Relaxed structures from a DFT study of these cases:
- trihydrido(trimethylamine)aluminium adsorbed on a full inhibitor layer of butanethiol (bound by BuSH → C4H9S* + ½ H2; 5.6 per nm²) on bare TiN(100)
- the reaction [C4H9S]* + AlH3(NMe3) → H* + [C4H9S]AlH2(NMe3) (AlH3(NMe3) = trihydrido(trimethylamine)aluminium) at a full inhibitor layer of butanethiol (bound by BuSH → C4H9S* + ½ H2; 5.6 per nm²) on bare TiN(100)
- the reaction AlH3(NMe3) → AlH3* + NMe3* (AlH3(NMe3) = trihydrido(trimethylamine)aluminium) at a full inhibitor layer of butanethiol (bound by BuSH → C4H9S* + ½ H2; 5.6 per nm²) on bare TiN(100)
- trihydrido(trimethylamine)aluminium adsorbed on a full inhibitor layer of butanethiol (bound by BuSH → C4H9S* + ½ H2; 5.6 per nm²), less one molecule per cell, on bare TiN(100)
- the reaction [C4H9S]* + AlH3(NMe3) → H* + [C4H9S]AlH2(NMe3) (AlH3(NMe3) = trihydrido(trimethylamine)aluminium) at a full inhibitor layer of butanethiol (bound by BuSH → C4H9S* + ½ H2; 5.6 per nm²), less one molecule per cell, on bare TiN(100)

They can include metastable forms and reference structures, such as a clean host or a free molecule. Learned potentials proposed many of the starting structures, and made any amorphous part.

A slab (AlC39H93N81S9Ti80), relaxed in r2SCAN+rVV10 with the first 80 atoms held:
303
Lattice="13.3585 0 0 0 13.3585 0 0 0 30" pbc="T T F"
N 0 0 6
N 6.679 0 6
Ti 4.676 0.668 6
Ti 11.355 0.668 6
N 2.672 1.336 6
N 9.351 1.336 6
Ti 0.668 2.004 6
Ti 7.347 2.004 6
N 5.343 2.672 6
N 12.023 2.672 6
Ti 3.34 3.34 6
Ti 10.019 3.34 6
N 1.336 4.008 6
N 8.015 4.008 6
Ti 6.011 4.676 6
Ti 12.691 4.676 6
N 4.008 5.343 6
N 10.687 5.343 6
Ti 2.004 6.011 6
Ti 8.683 6.011 6
N 0 6.679 6
N 6.679 6.679 6
Ti 4.676 7.347 6
Ti 11.355 7.347 6
N 2.672 8.015 6
N 9.351 8.015 6
Ti 0.668 8.683 6
Ti 7.347 8.683 6
N 5.343 9.351 6
N 12.023 9.351 6
Ti 3.34 10.019 6
Ti 10.019 10.019 6
N 1.336 10.687 6
N 8.015 10.687 6
Ti 6.011 11.355 6
Ti 12.691 11.355 6
N 4.008 12.023 6
N 10.687 12.023 6
Ti 2.004 12.691 6
Ti 8.683 12.691 6
Ti 0 0 8.112
Ti 6.679 0 8.112
N 4.676 0.668 8.112
N 11.355 0.668 8.112
Ti 2.672 1.336 8.112
Ti 9.351 1.336 8.112
N 0.668 2.004 8.112
N 7.347 2.004 8.112
Ti 5.343 2.672 8.112
Ti 12.023 2.672 8.112
N 3.34 3.34 8.112
N 10.019 3.34 8.112
Ti 1.336 4.008 8.112
Ti 8.015 4.008 8.112
N 6.011 4.676 8.112
N 12.691 4.676 8.112
Ti 4.008 5.343 8.112
Ti 10.687 5.343 8.112
N 2.004 6.011 8.112
N 8.683 6.011 8.112
Ti 0 6.679 8.112
Ti 6.679 6.679 8.112
N 4.676 7.347 8.112
N 11.355 7.347 8.112
Ti 2.672 8.015 8.112
Ti 9.351 8.015 8.112
N 0.668 8.683 8.112
N 7.347 8.683 8.112
Ti 5.343 9.351 8.112
Ti 12.023 9.351 8.112
N 3.34 10.019 8.112
N 10.019 10.019 8.112
Ti 1.336 10.687 8.112
Ti 8.015 10.687 8.112
N 6.011 11.355 8.112
N 12.691 11.355 8.112
Ti 4.008 12.023 8.112
Ti 10.687 12.023 8.112
N 2.004 12.691 8.112
N 8.683 12.691 8.112
Ti 4.688 0.656 10.219
Ti 11.374 0.666 10.216
N 2.671 1.338 10.24
Ti 0.644 2.012 10.247
Ti 7.358 2.016 10.219
N 12.022 2.68 10.246
Ti 10.023 3.314 10.25
N 1.339 4.007 10.232
Ti 6.005 4.661 10.241
Ti 12.715 4.691 10.23
N 10.685 5.343 10.239
Ti 1.957 6.024 10.248
Ti 8.67 6.032 10.203
Ti 4.675 7.344 10.229
Ti 11.376 7.353 10.229
Ti 0.676 8.667 10.241
Ti 7.325 8.678 10.236
Ti 3.323 10.006 10.235
Ti 10.027 10.024 10.218
Ti 12.681 11.343 10.235
Ti 6.021 11.358 10.218
Ti 2.013 12.677 10.21
Ti 8.672 12.695 10.237
N 6.682 0.008 10.261
N 9.361 1.328 10.274
N 5.341 2.666 10.273
Ti 3.335 3.355 10.255
N 8.018 4.016 10.267
N 3.993 5.348 10.278
N 6.671 6.669 10.265
N 13.348 6.686 10.26
N 2.673 8.007 10.268
N 9.348 8.027 10.264
N 12.028 9.345 10.259
N 5.332 9.356 10.275
N 1.327 10.683 10.271
N 8.018 10.68 10.263
N 4.013 12.01 10.262
N 10.682 12.029 10.263
N 0.01 13.35 10.266
N 11.42 0.689 12.242
Ti 2.673 1.342 12.228
N 7.41 2.041 12.244
Ti 10.681 5.341 12.216
N 8.731 6.053 12.229
N 6.071 11.385 12.246
N 2.065 12.707 12.241
N 4.631 0.634 12.294
Ti 1.344 4.016 12.31
N 5.95 4.642 12.304
N 12.672 4.682 12.273
Ti 3.998 5.347 12.328
N 1.938 6.014 12.303
N 4.718 7.349 12.267
N 11.307 7.31 12.302
N 7.274 8.65 12.292
N 0.713 8.69 12.292
N 3.275 9.991 12.295
N 10.073 10.05 12.254
N 12.627 11.329 12.293
N 8.618 12.663 12.293
Ti 6.677 0.03 12.376
Ti 9.371 1.315 12.369
N 0.684 1.989 12.38
Ti 5.347 2.647 12.361
Ti 12.025 2.677 12.357
N 3.351 3.331 12.407
N 10.01 3.347 12.397
Ti 8.015 4.032 12.373
Ti 6.689 6.649 12.369
Ti 2.679 7.99 12.41
Ti 9.317 8.055 12.362
Ti 12.026 9.337 12.359
Ti 5.324 9.371 12.378
Ti 1.332 10.719 12.375
Ti 8.025 10.677 12.365
Ti 4.032 12.008 12.368
Ti 10.679 12.045 12.378
Ti 0.022 13.332 12.36
Ti 13.31 6.693 12.719
H 1.545 4.12 14.211
H 13.233 5.805 14.318
S 10.299 0.031 14.512
S 6.434 1.429 14.541
S 7.666 5.477 14.515
S 8.887 9.492 14.5
S 4.925 10.919 14.514
S 0.938 12.136 14.515
S 3.601 7.195 14.643
S 12.795 8.338 14.572
S 12.11 2.811 14.89
H 2.677 2.273 14.971
H 6.674 8.738 15.139
H 10.611 7.491 15.165
H 2.746 10.188 15.24
H 1.163 1.38 15.301
H 9.779 2.856 15.328
Al 0.338 4.382 15.306
H 10.403 4.504 15.254
H 5.533 4.671 15.316
H 12.129 11.366 15.26
H 8.147 12.595 15.281
H 4.435 0.523 15.559
C 10.597 3.505 15.653
C 11.561 7.611 15.696
C 7.632 8.863 15.656
C 3.707 10.351 15.736
C 13.095 11.54 15.744
C 9.138 12.714 15.731
C 1.996 1.918 15.75
C 6.52 4.816 15.768
C 5.458 0.705 15.897
H 1.637 6.479 15.877
H 1.844 8.199 15.912
H 6.904 3.831 16.039
H 11.94 6.622 15.966
C 2.391 7.258 16.007
H 7.964 7.869 15.959
H 9.498 11.716 15.991
H 3.184 4.287 16.146
H 4.069 9.381 16.077
H 0.1 10.573 16.099
H 5.888 13.08 16.105
H 2.538 1.236 16.412
H 12.484 0.082 16.512
N 1.496 3.076 16.507
H 7.057 10.736 16.535
H 3.118 12.249 16.547
H 0.054 5.251 16.621
H 8.626 1.208 16.684
H 5.823 6.599 16.749
H 10.975 9.436 16.67
H 5.057 2.56 16.899
C 11.375 8.455 16.947
C 7.487 9.783 16.86
C 3.558 11.313 16.904
C 12.966 12.531 16.889
C 9.094 0.255 16.958
C 2.624 3.878 16.993
C 6.448 5.732 16.983
C 5.5 1.589 17.136
C 10.709 3.54 17.167
H 7.448 6.125 17.193
H 0.61 12.817 17.23
H 10.12 0.488 17.261
H 13.276 1.967 17.342
H 8.481 10.006 17.261
H 4.55 11.556 17.3
H 6.546 1.798 17.387
H 9.154 4.994 17.414
C 3.003 7.162 17.394
H 12.353 8.628 17.413
H 10.961 2.54 17.537
H 11.534 4.202 17.454
H 3.583 6.242 17.497
H 9.477 7.6 17.483
H 3.725 7.972 17.541
H 3.287 3.261 17.603
H 8.61 3.337 17.568
H 2.235 4.694 17.597
H 5.646 8.922 17.553
H 1.712 10.473 17.618
C 0.737 2.598 17.677
H 11.163 11.724 17.743
C 9.427 4.019 17.83
H 7.328 12.757 17.837
C 10.45 7.782 17.954
C 6.633 9.166 17.96
C 2.697 10.733 18.022
H 3.775 0.717 18.089
H 4.922 4.678 18.085
C 12.179 11.974 18.069
C 8.356 12.986 18.133
H 0.338 3.457 18.217
C 5.948 5.027 18.238
H 10.856 6.796 18.208
C 4.81 0.966 18.345
H 1.395 2.022 18.339
H 1.179 6.455 18.298
H 7.079 8.213 18.259
H 6.546 4.124 18.402
H 1.388 8.184 18.372
H 3.144 9.794 18.364
H 12.632 11.03 18.394
H 8.817 12.021 18.374
C 1.928 7.236 18.476
H 5.289 0.008 18.572
H 11.687 0.542 18.944
H 6.011 11.008 18.935
H 2.097 12.62 18.918
H 9.874 9.601 18.988
H 7.945 1.499 19.152
C 10.264 8.606 19.222
C 6.479 10.053 19.188
C 2.539 11.665 19.215
C 12.127 12.944 19.242
C 9.565 4.114 19.343
C 8.358 0.512 19.371
H 4.298 2.783 19.438
H 5.395 6.805 19.353
C 6.008 5.91 19.476
C 4.828 1.84 19.593
H 10.314 4.861 19.62
H 7.45 10.273 19.638
H 13.132 13.15 19.62
H 9.374 0.659 19.743
H 7.033 6.238 19.669
H 11.214 8.744 19.744
H 3.506 11.88 19.677
H 9.881 3.157 19.767
H 8.623 4.393 19.818
H 5.85 2.089 19.887
C 2.491 7.112 19.884
H 9.566 8.13 19.915
H 5.86 9.571 19.949
H 3.001 6.155 20.021
H 1.893 11.225 19.979
H 3.221 7.901 20.087
H 11.534 12.549 20.069
H 7.766 0.075 20.18
H 4.355 1.33 20.435
H 5.654 5.38 20.364
H 1.705 7.184 20.638

A slab (C36H81N80S9Ti80), relaxed in r2SCAN+rVV10 with the first 80 atoms held:
286
Lattice="13.3585 0 0 0 13.3585 0 0 0 27.5" pbc="T T F"
N 0 0 6
N 6.679 0 6
Ti 4.676 0.668 6
Ti 11.355 0.668 6
N 2.672 1.336 6
N 9.351 1.336 6
Ti 0.668 2.004 6
Ti 7.347 2.004 6
N 5.343 2.672 6
N 12.023 2.672 6
Ti 3.34 3.34 6
Ti 10.019 3.34 6
N 1.336 4.008 6
N 8.015 4.008 6
Ti 6.011 4.676 6
Ti 12.691 4.676 6
N 4.008 5.343 6
N 10.687 5.343 6
Ti 2.004 6.011 6
Ti 8.683 6.011 6
N 0 6.679 6
N 6.679 6.679 6
Ti 4.676 7.347 6
Ti 11.355 7.347 6
N 2.672 8.015 6
N 9.351 8.015 6
Ti 0.668 8.683 6
Ti 7.347 8.683 6
N 5.343 9.351 6
N 12.023 9.351 6
Ti 3.34 10.019 6
Ti 10.019 10.019 6
N 1.336 10.687 6
N 8.015 10.687 6
Ti 6.011 11.355 6
Ti 12.691 11.355 6
N 4.008 12.023 6
N 10.687 12.023 6
Ti 2.004 12.691 6
Ti 8.683 12.691 6
Ti 0 0 8.112
Ti 6.679 0 8.112
N 4.676 0.668 8.112
N 11.355 0.668 8.112
Ti 2.672 1.336 8.112
Ti 9.351 1.336 8.112
N 0.668 2.004 8.112
N 7.347 2.004 8.112
Ti 5.343 2.672 8.112
Ti 12.023 2.672 8.112
N 3.34 3.34 8.112
N 10.019 3.34 8.112
Ti 1.336 4.008 8.112
Ti 8.015 4.008 8.112
N 6.011 4.676 8.112
N 12.691 4.676 8.112
Ti 4.008 5.343 8.112
Ti 10.687 5.343 8.112
N 2.004 6.011 8.112
N 8.683 6.011 8.112
Ti 0 6.679 8.112
Ti 6.679 6.679 8.112
N 4.676 7.347 8.112
N 11.355 7.347 8.112
Ti 2.672 8.015 8.112
Ti 9.351 8.015 8.112
N 0.668 8.683 8.112
N 7.347 8.683 8.112
Ti 5.343 9.351 8.112
Ti 12.023 9.351 8.112
N 3.34 10.019 8.112
N 10.019 10.019 8.112
Ti 1.336 10.687 8.112
Ti 8.015 10.687 8.112
N 6.011 11.355 8.112
N 12.691 11.355 8.112
Ti 4.008 12.023 8.112
Ti 10.687 12.023 8.112
N 2.004 12.691 8.112
N 8.683 12.691 8.112
Ti 4.692 0.654 10.217
Ti 11.375 0.674 10.224
N 2.675 1.333 10.238
Ti 0.655 1.996 10.222
Ti 7.363 2.021 10.24
Ti 10.02 3.32 10.244
Ti 5.996 4.66 10.244
Ti 12.705 4.684 10.208
N 10.679 5.345 10.235
Ti 1.987 6 10.23
Ti 8.661 6.026 10.207
Ti 4.684 7.337 10.236
Ti 11.338 7.369 10.213
Ti 0.682 8.689 10.225
Ti 7.329 8.68 10.233
Ti 3.333 10.003 10.231
Ti 10.023 10.034 10.219
Ti 12.678 11.345 10.232
Ti 6.027 11.359 10.224
Ti 2.018 12.664 10.211
Ti 8.675 12.701 10.244
N 6.685 0.012 10.268
N 9.363 1.332 10.279
N 5.341 2.665 10.275
N 12.028 2.68 10.27
Ti 3.336 3.357 10.253
N 1.332 3.997 10.268
N 8.015 4.015 10.277
N 3.996 5.344 10.279
N 6.672 6.669 10.272
N 13.348 6.692 10.253
N 2.675 7.999 10.274
N 9.336 8.032 10.258
N 12.027 9.348 10.266
N 5.337 9.354 10.268
N 1.331 10.684 10.263
N 8.02 10.685 10.27
N 4.018 12.005 10.261
N 10.684 12.037 10.269
N 0.012 13.343 10.264
Ti 2.683 1.333 12.219
N 12.649 4.743 12.239
Ti 10.67 5.355 12.216
N 8.725 6.056 12.239
N 11.271 7.339 12.249
N 2.071 12.699 12.25
N 4.621 0.62 12.254
N 11.444 0.7 12.252
N 0.703 1.931 12.287
N 7.421 2.041 12.291
N 5.941 4.64 12.308
N 1.914 5.98 12.286
N 4.73 7.374 12.265
N 0.719 8.71 12.281
N 7.281 8.655 12.299
N 3.275 9.98 12.29
N 10.076 10.056 12.251
N 12.629 11.323 12.286
N 6.074 11.386 12.259
N 8.626 12.67 12.304
Ti 6.673 0.038 12.372
Ti 9.395 1.339 12.391
Ti 5.344 2.663 12.383
Ti 12.064 2.686 12.379
N 10.034 3.352 12.412
Ti 1.289 3.996 12.376
Ti 8.023 4.026 12.392
Ti 3.976 5.335 12.397
Ti 6.693 6.647 12.38
Ti 13.343 6.707 12.364
Ti 2.684 7.984 12.369
Ti 9.324 8.063 12.367
Ti 12.033 9.318 12.356
Ti 5.341 9.367 12.378
Ti 1.333 10.705 12.377
Ti 8.03 10.68 12.377
Ti 4.033 11.981 12.361
Ti 10.68 12.054 12.374
Ti 0.03 13.314 12.358
N 3.324 3.328 12.455
S 10.306 0.147 14.507
S 6.114 1.444 14.517
S 13.22 3.634 14.516
S 7.664 5.424 14.542
S 3.627 6.696 14.518
S 12.882 7.889 14.526
S 8.956 9.488 14.52
S 4.928 10.764 14.515
S 0.9 12.043 14.536
H 10.705 6.892 14.844
H 3.876 0.578 14.85
H 12.102 11.062 15.009
H 2.757 9.909 15.139
H 0.779 1.51 15.201
H 5.518 4.575 15.237
H 1.466 5.837 15.16
H 6.788 8.673 15.205
H 8.107 12.748 15.151
C 4.719 0.833 15.508
C 11.611 6.982 15.46
H 12 5.972 15.629
C 13.018 11.225 15.59
C 0.519 2.438 15.722
C 6.471 4.754 15.747
C 2.415 5.993 15.678
C 7.74 8.854 15.716
C 3.702 10.073 15.669
C 9.042 12.949 15.685
H 0.061 10.238 15.832
H 2.789 5.011 15.989
H 4.074 9.093 15.975
H 5.038 13.252 15.964
H 3.866 2.722 16.092
H 1.441 2.873 16.12
H 6.855 3.784 16.071
H 8.113 7.887 16.061
H 9.387 12.002 16.106
H 8.542 1.585 16.309
H 11.969 1.748 16.408
H 1.811 7.858 16.529
H 7.137 10.756 16.517
H 3.038 11.919 16.531
C 4.301 1.836 16.572
H 5.876 6.644 16.576
H 10.784 8.624 16.559
H 12.191 12.929 16.583
C 8.834 0.634 16.772
C 12.886 2.157 16.846
C 11.276 7.67 16.774
C 6.282 5.691 16.931
C 2.23 6.908 16.877
C 7.555 9.813 16.883
C 3.498 10.986 16.869
C 12.708 12.006 16.854
H 2.443 0.851 17.051
H 5.192 2.185 17.104
H 12.184 4.171 17.071
H 9.492 6.515 17.111
H 6.838 0.02 17.258
H 9.786 0.813 17.285
H 3.208 7.135 17.318
H 12.204 7.909 17.305
H 8.536 10.05 17.315
H 10.938 10.88 17.323
H 4.475 11.246 17.295
H 0.287 12.298 17.344
H 7.258 5.908 17.381
H 13.309 1.37 17.482
H 0.355 6.057 17.475
H 5.663 9.035 17.548
H 1.657 10.089 17.523
C 3.322 1.24 17.578
H 4.378 4.903 17.554
C 12.549 3.362 17.711
C 10.389 6.811 17.667
C 7.78 0.213 17.786
C 11.853 11.207 17.831
H 10.913 5.879 17.908
C 1.319 6.301 17.933
C 2.634 10.346 17.949
C 5.36 5.104 17.996
C 6.655 9.234 17.969
H 3.795 0.376 18.057
H 12.383 10.289 18.114
H 2.43 3.121 18.189
H 0.104 3.733 18.187
H 8.074 12.62 18.243
H 10.559 2.752 18.316
H 5.75 4.132 18.317
H 1.746 5.349 18.27
H 7.049 8.262 18.284
H 3.086 9.398 18.259
H 7.295 2.226 18.426
C 2.897 2.242 18.641
H 9.473 8.462 18.736
C 11.508 3.04 18.774
H 0.667 8.168 18.831
H 10.956 12.917 18.819
C 7.564 1.262 18.868
H 4.813 6.992 18.923
H 6.132 11.127 18.898
H 1.97 12.187 18.892
C 10.004 7.531 18.953
C 1.106 7.213 19.134
C 11.499 12.004 19.078
H 3.758 2.592 19.217
C 5.202 6.011 19.209
C 6.53 10.148 19.18
C 2.446 11.241 19.166
H 2.179 1.808 19.34
H 11.835 2.212 19.409
H 11.316 3.899 19.421
H 8.474 1.416 19.454
H 10.893 7.789 19.534
H 6.768 0.974 19.556
H 9.358 6.916 19.584
H 2.054 7.433 19.632
H 7.506 10.315 19.645
H 3.408 11.479 19.628
H 12.402 12.302 19.619
H 6.164 6.174 19.703
H 10.875 11.426 19.763
H 4.517 5.58 19.943
H 0.44 6.756 19.869
H 5.867 9.723 19.937
H 1.822 10.76 19.921

A slab (C32H73N80S8Ti80), relaxed in r2SCAN+rVV10 with the first 80 atoms held:
273
Lattice="13.3585 0 0 0 13.3585 0 0 0 30" pbc="T T F"
N 0 0 6
N 6.679 0 6
Ti 4.676 0.668 6
Ti 11.355 0.668 6
N 2.672 1.336 6
N 9.351 1.336 6
Ti 0.668 2.004 6
Ti 7.347 2.004 6
N 5.343 2.672 6
N 12.023 2.672 6
Ti 3.34 3.34 6
Ti 10.019 3.34 6
N 1.336 4.008 6
N 8.015 4.008 6
Ti 6.011 4.676 6
Ti 12.691 4.676 6
N 4.008 5.343 6
N 10.687 5.343 6
Ti 2.004 6.011 6
Ti 8.683 6.011 6
N 0 6.679 6
N 6.679 6.679 6
Ti 4.676 7.347 6
Ti 11.355 7.347 6
N 2.672 8.015 6
N 9.351 8.015 6
Ti 0.668 8.683 6
Ti 7.347 8.683 6
N 5.343 9.351 6
N 12.023 9.351 6
Ti 3.34 10.019 6
Ti 10.019 10.019 6
N 1.336 10.687 6
N 8.015 10.687 6
Ti 6.011 11.355 6
Ti 12.691 11.355 6
N 4.008 12.023 6
N 10.687 12.023 6
Ti 2.004 12.691 6
Ti 8.683 12.691 6
Ti 0 0 8.112
Ti 6.679 0 8.112
N 4.676 0.668 8.112
N 11.355 0.668 8.112
Ti 2.672 1.336 8.112
Ti 9.351 1.336 8.112
N 0.668 2.004 8.112
N 7.347 2.004 8.112
Ti 5.343 2.672 8.112
Ti 12.023 2.672 8.112
N 3.34 3.34 8.112
N 10.019 3.34 8.112
Ti 1.336 4.008 8.112
Ti 8.015 4.008 8.112
N 6.011 4.676 8.112
N 12.691 4.676 8.112
Ti 4.008 5.343 8.112
Ti 10.687 5.343 8.112
N 2.004 6.011 8.112
N 8.683 6.011 8.112
Ti 0 6.679 8.112
Ti 6.679 6.679 8.112
N 4.676 7.347 8.112
N 11.355 7.347 8.112
Ti 2.672 8.015 8.112
Ti 9.351 8.015 8.112
N 0.668 8.683 8.112
N 7.347 8.683 8.112
Ti 5.343 9.351 8.112
Ti 12.023 9.351 8.112
N 3.34 10.019 8.112
N 10.019 10.019 8.112
Ti 1.336 10.687 8.112
Ti 8.015 10.687 8.112
N 6.011 11.355 8.112
N 12.691 11.355 8.112
Ti 4.008 12.023 8.112
Ti 10.687 12.023 8.112
N 2.004 12.691 8.112
N 8.683 12.691 8.112
Ti 4.698 0.663 10.223
Ti 11.379 0.672 10.231
N 2.68 1.336 10.24
Ti 0.662 1.998 10.221
Ti 7.37 2.03 10.241
Ti 10.01 3.322 10.238
N 8.019 4.011 10.233
Ti 6.015 4.645 10.242
Ti 12.7 4.684 10.216
N 10.679 5.342 10.239
Ti 1.988 5.997 10.232
Ti 8.666 5.999 10.222
N 6.668 6.674 10.241
Ti 4.659 7.343 10.221
Ti 11.335 7.363 10.209
Ti 0.682 8.687 10.231
Ti 7.335 8.696 10.213
Ti 3.329 10.009 10.228
Ti 10.027 10.029 10.226
Ti 12.678 11.345 10.231
Ti 6.021 11.361 10.22
Ti 2.016 12.665 10.213
Ti 8.674 12.697 10.243
N 6.687 0.013 10.271
N 9.366 1.327 10.283
N 5.347 2.665 10.282
N 12.029 2.678 10.272
Ti 3.344 3.365 10.258
N 1.333 3.998 10.27
N 4.004 5.344 10.283
N 13.348 6.691 10.256
N 2.667 8.001 10.273
N 9.334 8.021 10.252
N 12.025 9.345 10.269
N 5.332 9.357 10.258
N 1.329 10.685 10.265
N 8.021 10.687 10.269
N 4.017 12.011 10.262
N 10.683 12.034 10.269
N 0.013 13.344 10.266
Ti 2.69 1.337 12.222
N 12.647 4.743 12.244
Ti 10.657 5.354 12.228
Ti 6.668 6.677 12.231
N 11.264 7.332 12.245
N 4.719 7.384 12.25
N 7.27 8.666 12.249
N 4.625 0.624 12.265
N 11.443 0.698 12.271
N 0.708 1.932 12.284
N 7.426 2.028 12.274
N 1.922 5.982 12.296
N 0.714 8.709 12.289
N 3.276 9.984 12.292
N 10.068 10.052 12.283
N 12.63 11.32 12.283
N 6.071 11.386 12.252
N 2.071 12.701 12.255
N 8.622 12.664 12.292
Ti 6.67 0.033 12.381
Ti 9.395 1.321 12.395
Ti 5.359 2.67 12.397
Ti 12.069 2.686 12.378
N 10.049 3.336 12.38
Ti 1.295 4.003 12.379
N 6 4.674 12.381
Ti 3.987 5.337 12.408
N 8.672 6.033 12.361
Ti 13.345 6.703 12.371
Ti 2.689 7.977 12.372
Ti 9.329 8.037 12.361
Ti 12.027 9.315 12.355
Ti 5.327 9.383 12.368
Ti 1.335 10.702 12.381
Ti 8.027 10.656 12.356
Ti 4.034 11.987 12.362
Ti 10.682 12.048 12.381
Ti 0.034 13.317 12.363
N 3.338 3.335 12.455
Ti 8.044 4.015 12.471
H 8.112 4.103 14.205
S 10.259 0.04 14.526
S 6.144 1.463 14.516
S 13.236 3.637 14.51
S 3.68 6.687 14.536
S 12.875 7.849 14.537
S 8.88 9.205 14.529
S 4.963 10.766 14.522
S 0.895 12.032 14.544
H 10.7 6.852 14.84
H 6.698 8.213 14.792
H 3.933 0.535 14.881
H 12.099 11.041 14.997
H 8.075 12.486 14.981
H 0.885 1.552 15.184
H 1.57 5.733 15.208
H 2.805 9.902 15.172
C 7.607 8.246 15.409
C 4.758 0.87 15.525
C 11.605 6.927 15.46
H 7.977 7.22 15.511
H 11.993 5.916 15.614
C 13.012 11.196 15.585
C 8.981 12.647 15.577
C 0.557 2.453 15.713
C 2.508 5.959 15.725
C 3.75 10.087 15.697
H 0.058 10.207 15.811
H 9.347 11.66 15.87
H 3.789 2.742 15.967
H 4.133 9.118 16.025
H 1.438 2.932 16.15
H 2.941 5.014 16.068
H 5.108 13.341 16.056
H 12.023 1.653 16.32
H 8.247 1.094 16.478
C 4.291 1.932 16.511
H 1.84 7.832 16.522
H 3.115 11.963 16.523
H 10.832 8.579 16.584
H 6.785 9.807 16.623
H 12.167 12.875 16.61
C 8.659 0.131 16.799
C 12.904 2.099 16.796
C 11.278 7.6 16.784
C 7.277 8.838 16.77
C 2.258 6.893 16.899
C 3.536 11.018 16.88
C 12.697 11.954 16.862
H 5.163 2.386 16.993
H 12.09 4.069 17.032
H 5.508 7.637 16.994
H 2.49 0.903 17.097
H 9.39 6.622 17.136
H 6.812 12.436 17.105
H 12.21 7.783 17.329
H 8.205 9.038 17.317
H 10.922 10.832 17.338
H 4.506 11.253 17.337
H 9.58 0.346 17.352
H 13.346 1.322 17.431
H 0.363 6.03 17.42
H 3.21 7.137 17.384
H 0.274 12.246 17.354
H 1.636 10.21 17.478
C 3.368 1.351 17.577
C 6.385 7.913 17.591
C 12.47 3.266 17.67
C 10.342 6.773 17.657
C 7.664 12.772 17.708
H 10.767 5.773 17.801
H 6.921 6.976 17.786
C 11.856 11.13 17.831
C 1.305 6.284 17.919
C 2.613 10.413 17.932
H 3.889 0.529 18.081
H 2.428 3.226 18.125
H 12.382 10.198 18.069
H 8.129 11.86 18.103
H 10.501 2.51 18.163
H 13.341 3.673 18.194
H 3.007 9.441 18.245
H 1.721 5.338 18.282
H 6.684 1.187 18.469
C 2.935 2.386 18.605
C 11.4 2.863 18.676
H 5.416 9.481 18.729
H 0.615 8.158 18.773
C 7.177 0.29 18.853
H 9.688 8.433 18.894
C 5.953 8.545 18.906
H 2.031 12.283 18.87
H 10.992 12.807 18.903
C 10.101 7.427 19.011
H 3.798 2.787 19.141
C 1.038 7.205 19.102
C 11.544 11.888 19.115
C 2.442 11.309 19.15
H 2.249 1.962 19.341
H 11.751 2.055 19.323
H 11.111 3.699 19.316
H 8.011 0.616 19.48
H 5.296 7.885 19.475
H 6.818 8.776 19.532
H 6.465 13.121 19.491
H 9.406 6.849 19.622
H 1.963 7.428 19.641
H 11.038 7.523 19.566
H 3.403 11.489 19.64
H 12.464 12.17 19.633
H 0.339 6.754 19.809
H 10.944 11.287 19.801
H 1.77 10.861 19.885

A molecule (AlC7H20NS), relaxed in r2SCAN+rVV10:
30
AlC7H20NS
C -0.025 1.18 -4.786
C -0.725 1.224 -3.435
C -0.48 -0.035 -2.615
C -1.161 -0.032 -1.255
S -0.542 1.284 -0.124
H 1.056 1.083 -4.661
H -0.365 0.329 -5.381
H -0.212 2.087 -5.364
H -1.804 1.352 -3.579
H -0.384 2.091 -2.864
H -0.843 -0.907 -3.175
H 0.597 -0.182 -2.474
H -1.04 -1.004 -0.774
H -2.232 0.15 -1.367
Al 1.182 0.251 0.834
H 1.599 -1.116 0.116
H 2.289 1.226 1.442
C -0.055 0.614 3.431
N 0.423 -0.496 2.582
C 1.506 -1.224 3.273
C -0.695 -1.416 2.296
H -0.839 1.15 2.897
H -0.447 0.225 4.376
H 0.773 1.293 3.628
H 2.33 -0.538 3.462
H 1.144 -1.633 4.222
H 1.855 -2.034 2.635
H -1.092 -1.832 3.227
H -1.476 -0.864 1.775
H -0.337 -2.224 1.658
